Calculated properties

Formula; Symmetry; System; Method; Result
F7GdHf; P21; -; DFT-r2SCAN; volume 15.8 Å3/atom
Co4Hf3Si4; Immm; spin polarisation off; DFT-r2SCAN; incompressibility 200 GPa
K2P2Si; Ibam; -; DFT-HSE06; "theoretical direct band gap 2.56 eV; mass density 2.05 g/cc"
LaEuMg; I4mm; -; DFT-PBE; formation enthalpy -0.05 eV atom⁻¹
GeLaRh; P4/nmm; -; DFT-PBE; volume 22.2 Å3/atom
BMg2O5Sc; P2/m; -; DFT-r2SCAN; "mass density 3.39 g/cc; atomisation energy per atom 6.24 eV atom⁻¹"
YFe4Co4Ni4; I4/mmm; -; DFT-r2SCAN; "mass density 8.15 g/cc; energy relative to competing phases 163 meV atom⁻¹; atomisation energy per atom 4.73 eV atom⁻¹; electronic DOS g(EF) 0.99 per eV per atom"
Ca4U2O9; Cc; -; r2SCAN, quasi-harmonic to first order; "direction-averaged linear expansion coefficient αL(300 K) computed with the r2SCAN functional 7.2 ppm/°C; average linear thermal expansion coefficient from 300 to 1000 K calculated with r2SCAN 8.3 ppm/°C; r2SCAN Grüneisen parameter γ at 300 K 1.04; constant-volume thermal pressure coefficient at 300 K from the r2SCAN functional 2.39 MPa/K"
Al3Hf2Zr2; P6/mmm; spin polarisation off; DFT-r2SCAN; "mass density 7.61 g/cc; atomisation energy per atom 5.47 eV atom⁻¹; electronic DOS g(EF) 0.37 per eV per atom"
CrKMnTe2; P42/mmc; transition: Néel; r2SCAN linear response, Monte Carlo; AFM transition temperature T_N from linear-response Jij 504 K
CrIr2Re2; P63/mmc; -; DFT-r2SCAN; "shear modulus 179 GPa; Young's modulus E 449 GPa"
MnFeCoGe2; Pmma; -; DFT-r2SCAN; formation enthalpy -0.08 eV atom⁻¹
Li2PtAu; Fm-3m; -; r2SCAN+rVV10; magnetization M 0.00 μB per atom
O2RbV; P212121; -; r2SCAN+U; volume 17.0 Å3/atom
RbPbCl3; Cmcm; -; r2SCAN+rVV10; theoretical band gap 4.00 eV
CCr6NSb2; Fm-3m; -; DFT-PBE; volume 12.5 Å3/atom
I6TiZr2; P21/m; -; r2SCAN+rVV10; volume 32.5 Å3/atom
Cu3Mo4O12; Im-3; -; DFT-PBEsol; volume 10.7 Å3/atom
Fe5F12; Cmmm; -; r2SCAN+U; "mass density 3.88 g/cc; energy relative to competing phases 44 meV atom⁻¹"
CMgTi3; Pm-3m; -; DFT-r2SCAN; incompressibility 140 GPa
Ag4BeF4; I-42m; -; DFT-HSE06; magnetization M 0.00 μB per atom
EuBO3; R3m; -; the free ion's multiplets; effective magnetic moment of the free f ion at 300 K 3.1 μ_B
OPYZn; R-3m; -; DFT-r2SCAN; "mass density 5.09 g/cc; energy relative to competing phases -39 meV atom⁻¹; atomisation energy per atom 5.04 eV atom⁻¹"
Cl3Mn; R3; -; r2SCAN+rVV10; formation enthalpy -1.39 eV atom⁻¹